Calculated properties

When a vacancy–Hf defect pair (Va_O–Hf_La) in hexagonal lanthanum oxide (P-3m1) (charge -2, spin 3/2, on the O site with 4 La at a mean 2.39 Å, about C3v symmetry, nucleus: La with 7 O at 2.36 to 2.80 Å, 3.69 Å from the atom with the most spin) is calculated with DD-PBE0 on HSE06 geometries (remark: hardly checked against measurements for such a metal; the ground state is unsure; the orbital term is left out, and may be large; the isotropic part lacks core polarization), the ¹³⁹La Fermi contact hyperfine coupling is 57.1 MHz and the ¹³⁹La dipolar hyperfine term A_dip (A∥ = A_iso + 2A_dip) is 6.86 MHz.